Simulation summary

## rocksalt SeSr (#225)
GGA-PBEsol results
elastic stiffness coefficient c44: 21.35 GPa
Poisson's ratio νH in the Hill approximation: 0.235
vL (polycrystal): 4.268 km s⁻¹
S-wave velocity of the polycrystalline material: 2.511 km s⁻¹
Debye characteristic temperature from elastic data: 267.1 K

## Al3Mo2 (#139)
PET-OMAD-S (machine-learned potential) results
elastic stiffness coefficient c44: 76.71 GPa
Poisson's ratio νH in the Hill approximation: 0.321

## Si5Sn (#155)
PET-MAD-S 1.6 (machine-learned potential) results
elastic stiffness coefficient c44: 20.86 GPa
Poisson's ratio νH in the Hill approximation: 0.393
vL (polycrystal): 4.602 km s⁻¹
S-wave velocity of the polycrystalline material: 1.931 km s⁻¹
Debye characteristic temperature from elastic data: 249.8 K

## L10 AlTi, at 6 gigapascals
PET-OMAD-S (machine-learned potential) results
elastic stiffness coefficient c44: 127.3 GPa
Poisson's ratio νH in the Hill approximation: 0.272
vL (polycrystal): 7.317 km s⁻¹
S-wave velocity of the polycrystalline material: 4.092 km s⁻¹
Debye characteristic temperature from elastic data: 549.9 K
expt.: AlTi (γ, P4/mmm) at ambient pressure: Poisson's ratio 0.238

## C2MoV (#160)
PET-MAD-S 1.6 (machine-learned potential) results
elastic stiffness coefficient c44: 46.29 GPa
Poisson's ratio νH in the Hill approximation: 0.397
vL (polycrystal): 6.859 km s⁻¹
S-wave velocity of the polycrystalline material: 2.841 km s⁻¹
Debye characteristic temperature from elastic data: 416.4 K

## As2CSr (#166)
GGA-PBEsol results
elastic stiffness coefficient c44: -1.38 GPa

## LiNi2Si (#225)
GGA-PBEsol results
elastic stiffness coefficient c44: 126.1 GPa
Poisson's ratio νH in the Hill approximation: 0.318

## AlB2-type LuB2 (P6/mmm)
PET-OMAD-S (machine-learned potential) results
elastic stiffness coefficient c44: 148.6 GPa
Poisson's ratio νH in the Hill approximation: 0.197
vL (polycrystal): 5.997 km s⁻¹
S-wave velocity of the polycrystalline material: 3.683 km s⁻¹
Debye characteristic temperature from elastic data: 545.5 K

## MgS3Si (#148)
PET-OMAD-S (machine-learned potential) results
elastic stiffness coefficient c44: 38.99 GPa
Poisson's ratio νH in the Hill approximation: 0.278
vL (polycrystal): 7.154 km s⁻¹
S-wave velocity of the polycrystalline material: 3.966 km s⁻¹
Debye characteristic temperature from elastic data: 506.1 K

## C3HfTa2 (#164)
PET-OMat-S (machine-learned potential) results
elastic stiffness coefficient c44: 218.7 GPa
Poisson's ratio νH in the Hill approximation: 0.225
vL (polycrystal): 6.235 km s⁻¹
S-wave velocity of the polycrystalline material: 3.714 km s⁻¹
Debye characteristic temperature from elastic data: 540.5 K

## AsCa2 (#139)
PET-OMAD-S (machine-learned potential) results
elastic stiffness coefficient c44: 29.25 GPa
Poisson's ratio νH in the Hill approximation: 0.195
vL (polycrystal): 5.058 km s⁻¹
S-wave velocity of the polycrystalline material: 3.114 km s⁻¹
Debye characteristic temperature from elastic data: 343.6 K

## CdPbSe2 (#166)
PET-OMAD-S (machine-learned potential) results
elastic stiffness coefficient c44: 28.97 GPa
Poisson's ratio νH in the Hill approximation: 0.316
vL (polycrystal): 3.363 km s⁻¹
S-wave velocity of the polycrystalline material: 1.745 km s⁻¹
Debye characteristic temperature from elastic data: 198.3 K

## MgSiO3 (R-3c)
PET-MAD-S 1.6 (machine-learned potential) results
elastic stiffness coefficient c44: 46.23 GPa
Poisson's ratio νH in the Hill approximation: 0.265
vL (polycrystal): 7.827 km s⁻¹
S-wave velocity of the polycrystalline material: 4.424 km s⁻¹
Debye characteristic temperature from elastic data: 669.5 K
expt.: MgSiO3 (enstatite, Pbca): Poisson's ratio 0.22, Debye temperature 731 K (298 K, from elastic constants, from room-temperature elastic moduli); MgSiO3 (perovskite, Pnma): longitudinal speed of sound 10.88 km/s (298 K), transverse speed of sound 6.69 km/s (298 K)

## AgMo3 (#221)
GGA-PBEsol results
elastic stiffness coefficient c44: 163.6 GPa
Poisson's ratio νH in the Hill approximation: 0.324
vL (polycrystal): 5.923 km s⁻¹
S-wave velocity of the polycrystalline material: 3.020 km s⁻¹
Debye characteristic temperature from elastic data: 405.0 K

## Pb2S2SeSn (#139)
GGA-PBEsol results
elastic stiffness coefficient c44: 17.01 GPa
Poisson's ratio νH in the Hill approximation: 0.273
vL (polycrystal): 3.697 km s⁻¹
S-wave velocity of the polycrystalline material: 2.064 km s⁻¹
Debye characteristic temperature from elastic data: 231.5 K

## O2Os (#136)
PET-OMAD-S (machine-learned potential) results
elastic stiffness coefficient c44: 90.43 GPa
Poisson's ratio νH in the Hill approximation: 0.369